First-principles data

- BiInRbH [P3m1], using the CsInBiH cell parameters: r2SCAN meta-GGA calculated band gap 0.2 eV